Calculations on the gas-phase reaction Ti(SH)4 → Ti(SH)3 + SH with ωB97M(2)//PBE0-D3(BJ) (remark: not checked against measurements) yield a bond-breaking enthalpy at 298 K of 312.2 kJ/mol.
Calculations on Ru(acac)3 adsorbed on β-Si3N4(0001) with 6.0 NH2 and 6.0 NH per nm² (coverage 0.67 per nm², intact) with rev-vdW-DF2//r2SCAN+rVV10 (remark: not checked against measurements) yield an Ead (negative values indicate attraction to the surface) of -0.86 eV.
With HSE06 hybrid DFT, we obtain for a gallium vacancy defect paired with oxygen at the nitrogen position in wurtzite GaN (P63mc) (charge 0, spin 1, about Cs symmetry, nucleus: Ga with 4 N at 1.93 to 1.94 Å, 1.93 Å from the atom with the most spin, mean of 2 alike) (remark: the ground state is unsure; the isotropic part lacks core polarization) an A_iso(⁶⁹Ga) of -48.4 MHz and an axial hyperfine coupling constant b of ⁶⁹Ga (with A∥ = a + 2b) of 1.88 MHz.
With HSE06 on r2SCAN geometries, we obtain for an In atom (bonded to 5 O at 2.08 to 2.27 Å) in a-In2O3 (defect-free, quenched sample 4) (remark: such values missed their lab check, which had only other elements; a learned potential made the glass) a ¹¹⁵In C_Q of -200 MHz.
With RPBE on r2SCAN geometries, we obtain for substitutional Be on the W site in amorphous WN (mean over sites) (remark: not checked against measurements; a learned potential made the glass; some hops differ from the host atom's; only 1 site gave a value; sites were chosen for an easy hop of the host's atom) a difference in vacancy-mediated diffusion activation energy from W self-diffusion, taken as barrier difference less vacancy binding energy of -0.98 eV.
With transition-state theory on r2SCAN+rVV10, we obtain for the reaction Mo(PhEt)2 → C16H19Mo* + H* (by C-H scission, on the surface's metal atoms; Mo(PhEt)2 = bis(ethylbenzene)molybdenum) at a full inhibitor layer of butylphosphonic acid (bound by BuPO3H2 → PC4H10O3* + ½ H2; 5.6 per nm²) on clean (100) surface of TiN (1.78 nm² cell, gas at 10 Pa) (remark: not checked against measurements; a surface atom is drawn up, over an unknown barrier; from a constrained structure, not a true saddle; its electronic state is in doubt; the final products' energy is unknown; with estimated vibrations) a log10 of net reaction events per site per second at 150 °C, disregarding competing reactions of -97.1, a log10 of net reaction events per site per second at 250 °C, disregarding competing reactions of -78.9 and a log10 of net reaction events per site per second at 350 °C, disregarding competing reactions of -66.5.
With r2SCAN+rVV10, we obtain for a cluster of 6 Cu atoms on Ru(0001) precovered with 0.25 ML of O at hcp sites in a (2×2) pattern (unreacted with the surface) (remark: this method missed its lab check; rests on an intact structure that is metastable against reacting with the surface; the slab's magnetism may be an artefact) an energy of the heaped or upright form less the flat-lying form of 0.80 eV.
Calculations on the gas-phase dissociative electron attachment e⁻ + GeMeCl3 → GeMeCl2 + Cl⁻ with B2GP-PLYP-D3(BJ)//ωB97X-D3(BJ) (remark: not checked against measurements) yield an Eth (thermochemical, 0 K) of 0.50 eV.